We ran PBEsol on a Re atom occupying a Zr lattice site in c-trizirconium tetranitride (I$\bar{4}$3d) (1 of 12 replaced) and found that its substitution energy is 5.56 eV.
We ran PBEsol on a Ge atom occupying a B lattice site in AlGaBN$_{3}$ (P2$_{1}$) (1 of 6 replaced) (remark: doubtful: the cell isn't fully relaxed) and found that its substitution energy is 4.65 eV.
When Pd substituting for Pt in Pt2NiGa (P4/mmm) (1 in 16) is calculated with LDA (remark: doubtful: it includes the strain energy of another functional's geometry), the substitution energy is 0.17 eV.
We ran PET-MAD-S 1.6 (machine-learned potential) on a Si atom occupying a C lattice site (next to 3 Hf and 3 Ta) in Ta$_{2}$HfV$_{2}$C$_{5}$ (R3m) (1 of 20 replaced) and found that its substitution energy is 3.94 eV.
When In substituting for Sb in Y5Sb3 (P63/mcm) (1 in 12) is calculated with r2SCAN, the substitution energy is 1.29 eV.
When a Si atom occupying an Al lattice site in AlGaNiRu (Pmmm) (1 of 8 replaced) is calculated with optB88-vdW (remark: doubtful: it includes the strain energy of another functional's geometry), the substitution energy is 0.97 eV.
We ran LDA on a Pd atom occupying a Pb lattice site (site 1 of 2) in Pb$_{3}$O$_{4}$ (trilead tetraoxide) (Pbam) (1 of 12 replaced) (remark: doubtful: it includes the strain energy of another functional's geometry) and found that its substitution energy is 1.47 eV.
When a Se atom occupying a Ga lattice site in TlSe-type GaInTe$_{2}$ (I4/mcm) (1 of 8 replaced) is calculated with LAK (remark: doubtful: it includes the strain energy of another functional's geometry), the substitution energy is 2.82 eV.
We ran HSE06 on W substituting for Mo in Rb2MoO2S2 (C2/c) (1 in 4) (remark: doubtful: two programs disagree under PBEsol) and found that its substitution energy is -0.47 eV.
When a Ga atom occupying a Mg lattice site (4-fold site) in Nb$_{6}$Mg$_{3}$O$_{11}$ (P$\bar{3}$m1) (1 of 6 replaced) is calculated with r2SCAN+rVV10, the substitution energy is 3.02 eV.
When S substituting for Se (site 2 of 4) in TaPt3Se8 (P-3m1) (1 in 24) is calculated with optB88-vdW (remark: doubtful: it includes the strain energy of another functional's geometry), the substitution energy is -0.33 eV.
When a Bi atom occupying a Sc lattice site in CoScBN (P4/nmm) (1 of 8 replaced) is calculated with r2SCAN, the substitution energy is 7.02 eV.
We ran LDA on a P atom occupying a B lattice site in AlB2-type titanium diboride (P6/mmm) (1 of 16 replaced) (remark: doubtful: it includes the strain energy of another functional's geometry) and found that its substitution energy is 2.43 eV.
We ran PET-MAD-S 1.6 (machine-learned potential) on a Bi atom occupying a Sb lattice site in La$_{3}$CSb (P6$_{3}$/mmc) (1 of 6 replaced) and found that its substitution energy is 0.41 eV.
We ran rev-vdW-DF2 on an I atom occupying a Te lattice site in TaHfSe$_{3}$Te (P3m1) (1 of 4 replaced) (remark: doubtful: it includes the strain energy of another functional's geometry) and found that its substitution energy is -0.67 eV.
We ran MACE-MPA-0 (machine-learned potential) on a Fe atom occupying a Mn lattice site (3-fold site) in Mn$_{23}$C$_{6}$ (Fm$\bar{3}$m) (1 of 23 replaced) and found that its substitution energy is 0.42 eV.
When Ge substituting for P in Al6N5P (P31m) (1 in 6) is calculated with HSE06 (remark: doubtful: it includes the strain energy of another functional's geometry), the substitution energy is 4.15 eV.
When a Sb atom occupying a Cd lattice site (site 2 of 6) in ZnCd$_{3}$S$_{3}$Te (P1) (1 of 12 replaced) is calculated with r2SCAN+rVV10 (remark: doubtful: it includes the strain energy of another functional's geometry), the substitution energy is 2.41 eV.
When a Si atom occupying a Ge lattice site in Pd$_{3}$BaGe (Imma) (1 of 6 replaced) is calculated with r2SCAN+rVV10, the substitution energy is -0.29 eV.
We ran LDA on an I atom occupying a Se lattice site (site 4 of 4) in Ga$_{5}$In$_{3}$Se$_{4}$S$_{4}$ (P3m1) (1 of 12 replaced) (remark: doubtful: it includes the strain energy of another functional's geometry) and found that its substitution energy is 1.11 eV.
We ran r2SCAN on a Ca atom occupying a Sr lattice site in MoCoSr$_{2}$O$_{6}$ (I4/m) (1 of 6 replaced) (remark: not the ground state) and found that its substitution energy is 0.31 eV.
When a Ti atom occupying a Ta lattice site (site 1 of 2) in V$_{2}$Ta$_{3}$CN$_{4}$ (P$\bar{6}$m2) (1 of 12 replaced) is calculated with MACE-MPA-0 (machine-learned potential), the substitution energy is -0.86 eV.
When a Sc atom occupying a Ti lattice site (next to 4 Co, 4 Mo and 6 Ti) in Co$_{3}$MoTi$_{4}$ (P4/mmm) (1 of 16 replaced) is calculated with HSE06, the substitution energy is 0.68 eV.
We ran r2SCAN+D3(BJ) on a P atom occupying a Se lattice site (site 1 of 2) in Pt$_{2}$TiS$_{2}$Se$_{4}$ (P$\bar{3}$m1) (1 of 16 replaced) and found that its substitution energy is 0.81 eV.